[r²SCAN] Pd₉CaSr₂ (R-3m, rhombohedral): heat of formation = -0.5 eV per atom
[r2SCAN+rVV10] BiCoLa₂Ca (P4/mmm, tetragonal): heat of formation = -0.5 eV per atom
[r²SCAN] SnY₃S₂ (Immm, orthorhombic): heat of formation = -1.8 eV per atom
[r2SCAN+rVV10] NaRb₂GeBr₅ (Cmc2₁, orthorhombic): heat of formation = -1.4 eV per atom
[r²SCAN] LaPtAl2Si (I4mm): heat of formation = -1.0 eV per atom
[r2SCAN+rVV10] K3YNp2Te6 (C2/m): heat of formation = -1.5 eV per atom
[r²SCAN] Fe₃CrTa₂ (R-3m, rhombohedral): heat of formation = 0.0 eV per atom
[r²SCAN] Sc4TiZn5 (P4/mmm): heat of formation = -0.4 eV per atom
[r²SCAN] Zn₂Mg₁₅La₂ (R-3m, rhombohedral): heat of formation = -0.1 eV per atom
[r²SCAN] Ir4PtIn5 (P4/mmm): heat of formation = -0.2 eV per atom
[r²SCAN] Zn₁₅Ag₂Ca₂ (R-3m, rhombohedral): heat of formation = -0.2 eV per atom
[r²SCAN] MoGd₂Ra₃O₉ (P-3m1, trigonal): heat of formation = -3.1 eV per atom
[r²SCAN] Sr4RhZn3 (Pmm2): heat of formation = -0.3 eV per atom
[r²SCAN] Ir₆MnCr (P4/mmm, tetragonal): heat of formation = -0.2 eV per atom
[r2SCAN+U+rVV10] CoSb₂F₈ (C2/m, monoclinic): heat of formation = -2.3 eV per atom
[r²SCAN] MgSr₆Ba (Amm2, orthorhombic): heat of formation = 0.0 eV per atom
[r²SCAN] Rh₂AlO₆ (P4₂/mnm, tetragonal): heat of formation = -1.5 eV per atom
[r²SCAN] Y2InSi2 (P4/mbm): heat of formation = -0.7 eV per atom
[r2SCAN+U] CuMgMn3O8 (C2/m): heat of formation = -1.8 eV per atom
[r²SCAN] AuBiOS (C2/m, monoclinic): heat of formation = -0.7 eV per atom
[r2SCAN+rVV10] Bi₄AuRh (P4/mmm, tetragonal): heat of formation = -0.1 eV per atom
[r2SCAN+rVV10] AuBa₂ (C2/m, monoclinic): heat of formation = -0.5 eV per atom
[r²SCAN] La2YAu2 (P4/mbm): heat of formation = -0.7 eV per atom
[r²SCAN] Cr₃Nb₃N (Fd-3m, cubic): heat of formation = -0.3 eV per atom